DFT results

ZnGe(PO4)2 (C2/m) by DFT (r2SCAN) => conduction-band density-of-states effective mass 0.45 m₀, effective density of states for electrons at T = 300 K 7.5e+18 cm^-3, CB1–CB2 separation 3.19 eV, hole effective mass 1.7 m₀, hole density-of-states effective mass 1.8 m₀, valence-band effective DOS at 300 K 6.1e+19 cm^-3
Fr2TlInBr6 (Fm-3m) by r2SCAN+rVV10 => conduction-band density-of-states effective mass 0.79 m₀, effective density of states for electrons at T = 300 K 1.8e+19 cm^-3, CB1–CB2 separation 3.11 eV, hole effective mass 0.61 m₀, hole density-of-states effective mass 2.1 m₀, valence-band effective DOS at 300 K 7.8e+19 cm^-3
WF5 (C2/c) by r2SCAN+U+rVV10 => conduction-band density-of-states effective mass 11 m₀, effective density of states for electrons at T = 300 K 9.4e+20 cm^-3, energy offset of the next same-spin conduction band 0.49 eV, E_CBM(opposite spin) − E_CBM 0.48 eV, hole effective mass 7.3 m₀, hole density-of-states effective mass 8.0 m₀
C15H15CuNO5 (P21) by r2SCAN+rVV10 => conduction-band density-of-states effective mass 12 m₀, effective density of states for electrons at T = 300 K 1.1e+21 cm^-3, energy offset of the next same-spin conduction band 0.00 eV, E_CBM(opposite spin) − E_CBM 0.77 eV, hole effective mass 21 m₀, hole density-of-states effective mass 10 m₀
Fr2B2S5 (Cmcm) by r2SCAN+rVV10 => conduction-band density-of-states effective mass 1.9 m₀, effective density of states for electrons at T = 300 K 6.5e+19 cm^-3, CB1–CB2 separation 0.02 eV, hole effective mass 1.5 m₀, hole density-of-states effective mass 1.7 m₀, valence-band effective DOS at 300 K 5.6e+19 cm^-3
RbNa3Ag2As2 (Pm) by r2SCAN+rVV10 => conduction-band density-of-states effective mass 0.27 m₀, effective density of states for electrons at T = 300 K 3.4e+18 cm^-3, CB1–CB2 separation 0.71 eV, hole effective mass 0.57 m₀, hole density-of-states effective mass 0.91 m₀, valence-band effective DOS at 300 K 2.2e+19 cm^-3
MgTa2Co3Sb3 (Cc) by DFT (r2SCAN) => conduction-band density-of-states effective mass 3.1 m₀, effective density of states for electrons at T = 300 K 1.4e+20 cm^-3, CB1–CB2 separation 0.00 eV, hole effective mass 3.3 m₀, hole density-of-states effective mass 7.4 m₀, valence-band effective DOS at 300 K 5.1e+20 cm^-3
Ba4PbS5 (I4) by r2SCAN+rVV10 => conduction-band density-of-states effective mass 0.99 m₀, effective density of states for electrons at T = 300 K 2.5e+19 cm^-3, CB1–CB2 separation 0.37 eV, hole effective mass 1.5 m₀, hole density-of-states effective mass 6.6 m₀, valence-band effective DOS at 300 K 4.2e+20 cm^-3
C7H7NO4 (Pna21) by r2SCAN+rVV10 => conduction-band density-of-states effective mass 5.3 m₀, effective density of states for electrons at T = 300 K 3.1e+20 cm^-3, CB1–CB2 separation 0.00 eV, hole effective mass 8.8 m₀, hole density-of-states effective mass 8.7 m₀, valence-band effective DOS at 300 K 6.4e+20 cm^-3
Sr2CeThP4 (P2/m) by r2SCAN+rVV10 => conduction-band density-of-states effective mass 11 m₀, effective density of states for electrons at T = 300 K 8.6e+20 cm^-3, CB1–CB2 separation 0.01 eV, hole effective mass 0.87 m₀, hole density-of-states effective mass 1.3 m₀, valence-band effective DOS at 300 K 3.9e+19 cm^-3
VOF2 (P1) by r2SCAN+U => conduction-band density-of-states effective mass 5.4 m₀, effective density of states for electrons at T = 300 K 3.2e+20 cm^-3, energy offset of the next same-spin conduction band 0.03 eV, E_CBM(opposite spin) − E_CBM 0.35 eV, hole effective mass 9.8 m₀, hole density-of-states effective mass 8.2 m₀
afwillite (Ca3Si2O6(OH)2·2H2O) by DFT (r2SCAN) => conduction-band density-of-states effective mass 0.48 m₀, effective density of states for electrons at T = 300 K 8.3e+18 cm^-3, CB1–CB2 separation 1.21 eV, hole effective mass 4.5 m₀, hole density-of-states effective mass 6.3 m₀, valence-band effective DOS at 300 K 3.9e+20 cm^-3
Ag2VCl5 (Imm2) by r2SCAN+U+rVV10 => conduction-band density-of-states effective mass 13 m₀, effective density of states for electrons at T = 300 K 1.1e+21 cm^-3, energy offset of the next same-spin conduction band 1.09 eV, hole effective mass 6.0 m₀, hole density-of-states effective mass 8.3 m₀, valence-band effective DOS at 300 K 6e+20 cm^-3
RhPCl2 (P3m1) by r2SCAN+rVV10 => conduction-band density-of-states effective mass 1.1 m₀, effective density of states for electrons at T = 300 K 2.7e+19 cm^-3, CB1–CB2 separation 0.92 eV, hole effective mass 2.3 m₀, hole density-of-states effective mass 7.5 m₀, valence-band effective DOS at 300 K 5.1e+20 cm^-3
K2Hg3F8 (C2/m) by DFT (r2SCAN) => conduction-band density-of-states effective mass 0.71 m₀, effective density of states for electrons at T = 300 K 1.5e+19 cm^-3, CB1–CB2 separation 2.48 eV, hole effective mass 6.8 m₀, hole density-of-states effective mass 8.2 m₀, valence-band effective DOS at 300 K 5.8e+20 cm^-3
Mg2VF6 (P42/mnm) by r2SCAN+U => conduction-band density-of-states effective mass 0.34 m₀, effective density of states for electrons at T = 300 K 5e+18 cm^-3, energy offset of the next same-spin conduction band 1.08 eV, E_CBM(opposite spin) − E_CBM 0.29 eV, hole effective mass 39 m₀, hole density-of-states effective mass 12 m₀
Ba2GeAsN (P21/m) by r2SCAN+rVV10 => conduction-band density-of-states effective mass 0.70 m₀, effective density of states for electrons at T = 300 K 1.5e+19 cm^-3, CB1–CB2 separation 0.59 eV, hole effective mass 0.99 m₀, hole density-of-states effective mass 2.1 m₀, valence-band effective DOS at 300 K 7.5e+19 cm^-3
K3Sm2YSe6 (C2/m) by r2SCAN+rVV10 => conduction-band density-of-states effective mass 1.4 m₀, effective density of states for electrons at T = 300 K 4e+19 cm^-3, CB1–CB2 separation 0.37 eV, hole effective mass 0.72 m₀, hole density-of-states effective mass 1.4 m₀, valence-band effective DOS at 300 K 4e+19 cm^-3
CO2 (P42/mnm) by r2SCAN+rVV10 => conduction-band density-of-states effective mass 0.71 m₀, effective density of states for electrons at T = 300 K 1.5e+19 cm^-3, CB1–CB2 separation 0.94 eV, hole effective mass 3.0 m₀, hole density-of-states effective mass 11 m₀, valence-band effective DOS at 300 K 9.4e+20 cm^-3
SrBiF5 (Pbcm) by DFT (r2SCAN) => conduction-band density-of-states effective mass 0.89 m₀, effective density of states for electrons at T = 300 K 2.1e+19 cm^-3, CB1–CB2 separation 0.10 eV, hole effective mass 7.2 m₀, hole density-of-states effective mass 14 m₀, valence-band effective DOS at 300 K 1.3e+21 cm^-3
CsBr2F7 (P21/c) by DFT (r2SCAN) => conduction-band density-of-states effective mass 13 m₀, effective density of states for electrons at T = 300 K 1.2e+21 cm^-3, CB1–CB2 separation 0.00 eV, hole effective mass 19 m₀, hole density-of-states effective mass 11 m₀, valence-band effective DOS at 300 K 9.3e+20 cm^-3
Rb2PaUO6 (P4/mmm) by DFT (r2SCAN) => conduction-band density-of-states effective mass 6.1 m₀, effective density of states for electrons at T = 300 K 3.8e+20 cm^-3, energy offset of the next same-spin conduction band 0.00 eV, hole density-of-states effective mass 35 m₀, valence-band effective DOS at 300 K 5.1e+21 cm^-3, separation of the two highest valence bands in the VBM spin channel 1.57 eV
BeAs2 (P21/c) by DFT (r2SCAN) => conduction-band density-of-states effective mass 1.5 m₀, effective density of states for electrons at T = 300 K 4.6e+19 cm^-3, CB1–CB2 separation 0.00 eV, hole effective mass 0.36 m₀, hole density-of-states effective mass 0.91 m₀, valence-band effective DOS at 300 K 2.2e+19 cm^-3
alpha-manganese(II) molybdate by r2SCAN+U => conduction-band density-of-states effective mass 6.8 m₀, effective density of states for electrons at T = 300 K 4.5e+20 cm^-3, energy offset of the next same-spin conduction band 0.01 eV, hole effective mass 4.6 m₀, hole density-of-states effective mass 5.0 m₀, valence-band effective DOS at 300 K 2.8e+20 cm^-3